ZrTaN$_2$ (space group P$\bar{6}$m2, no. 187), (11$\bar{2}$0) facet, 6.1 Å slab by PET-OMAD-S (machine-learned potential) → surface energy γ 2.5 J m-2
GaBAsSb (space group R3m, no. 160), (11$\bar{2}$0) facet, 3.8 Å slab by PBE+D3(BJ) (remark: doubtful: it includes the strain energy of another functional's geometry) → surface energy γ 0.8 J m-2
TiCo$_2$Al$_2$ (space group I4mm, no. 107), (110) facet, 4.0 Å slab by revPBE (remark: doubtful: it includes the strain energy of another functional's geometry) → surface energy γ 1.9 J m-2
Cu$_2$CdSnO$_4$ (space group C2/m, no. 12), (010) facet, 4.9 Å slab by DFT (PBEsol) → surface energy γ 0.9 J m-2
TaW (space group Cmmm, no. 65), (100) facet, 9.6 Å slab by DFT (PBEsol) → surface energy γ 3.8 J m-2
TiBrCl (space group P4/nmm, no. 129), (100) facet, 6.9 Å slab by DFT (PBEsol) (remark: doubtful: it includes the strain energy of another functional's geometry) → surface energy γ 0.3 J m-2
tungsten diphosphide (space group Cmc2$_1$, no. 36), (010) facet, 11.1 Å slab by revPBE (remark: doubtful: it includes the strain energy of another functional's geometry) → surface energy γ 1.2 J m-2
HfZr2CN2 (space group Immm), (010) surface, 9.2 Å film by revPBE (remark: doubtful: it includes the strain energy of another functional's geometry) → surface energy γ 1.3 J m-2